Calculated properties

TiCu2 (Fd-3m) was studied in DFT (PBEsol), where its structural energy difference relative to the P6/mmm form equals 97.14 meV/atom, its Poisson's ratio (Voigt–Reuss–Hill average) equals 0.321, its polycrystalline longitudinal elastic wave velocity vl equals 5.591 km/s, its transverse wave speed cT in a polycrystalline solid equals 2.870 km/s and its Debye temperature (elastic) equals 404.8 K.